Computed values

compound, space group, case, theory, remark, result
3C-SiC, #216, Au_{C}, r2SCAN, -, "net atomic charge of Au from Bader analysis, defect charge state +3 -1.12 e; net atomic charge of Au from Bader analysis, defect charge state +2 -1.37 e; net atomic charge of Au from Bader analysis, defect charge state +1 -1.42 e"
single Au atom adsorbed on free-standing pentagonal PdSe₂ monolayer, -, -, HSE06, "such sites, shapes and spins missed their lab check", "Bader net charge on gold in charge state 0 0.03 e; μ_spin, net, at charge -1 0.0 μB; separation between the Au atom and its closest neighbour, Se, for q = -1 2.39 angstrom; Bader net charge on gold in charge state -1 -0.03 e"
gold atom replacing tungsten in a free-standing 2H-WSe₂ monolayer, -, -, HSE06, "such sites, shapes and spins missed their lab check", "Bader net charge on gold in charge state -1 0.04 e; μ_spin, net, at charge -2 1 μB; separation between the Au atom and its closest neighbour, Se, for q = -2 2.45 angstrom; Bader net charge on gold in charge state -2 0.05 e"
Si2ON2, Cmc21, interstitial Au, r2SCAN, this charge state isn't settled, "net atomic charge of Au from Bader analysis, defect charge state -3 -1.03 e"